First-principles data

Al(dmap)(CH3) adsorbed on Al-terminated θ-CuAl2(001) precovered with 10.9 O per nm², 1.83 nm² cell, dmap: 1-dimethylamino-2-propoxide
functional: rev-vdW-DF2
remark: the surface itself rearranges; the layer rearranges into a lower form than its reference
intramolecular Al–N bond length of the adsorbed species: 2.27 angstrom
intramolecular C–N bond length of the adsorbed species: 1.48 angstrom

O diffusing outward at the Rh(111) surface, O areal density 1.8 nm⁻², from the energetically preferred site 2.15–4.3 Å below the surface to that in the top 2.15 Å
functional: r2SCAN+rVV10 + harmonic transition-state theory on rescaled rev-vdW-DF2 geometries and vibrations
remark: the slab may have a lower magnetic state
decadic logarithm of the 200 °C rate coefficient in s⁻¹: -7.2
decadic logarithm of the 300 °C rate coefficient in s⁻¹: -3.6
decadic logarithm of the 400 °C rate coefficient in s⁻¹: -1.1

Cl substituted for Si at the Σ3 (111)[1-10] STGB in cubic fluorite-type NiSi2, A = 0.88 nm² per solute
functional: r2SCAN
remark: not checked against measurements
Rice-Wang change in cleavage work per impurity atom (negative when embrittling), impurity at its minimum-energy site on either cleaved surface: -1.97 eV
ΔW_sep (solute at its lowest-energy fracture-surface site): -0.36 J/m2
surface segregation energy from a substitutional site in bulk NiSi2, solute at its most stable site on either fracture surface (negative if bound): -4.08 eV

wurtzite AlN, Co in an interstitial position (Co_i)
functional: HSE06
remark: a lower state may be missing; this method missed its lab check on levels
zero-phonon line for electron capture in charge state +2: 4.19 eV
Franck-Condon shift d_FC for capture of an electron by a center of charge +2: 0.78 eV
mean energy of the phonons coupled to electron capture by a center of charge +2: 89 meV
lower bound to the Huang-Rhys S factor for electron capture at a centre in charge state +2: 8.8
classical CC-diagram barrier to nonradiative electron trapping by a defect of charge +2: 3.74 eV
PL peak position for radiative electron capture by the +2 charge state: 3.41 eV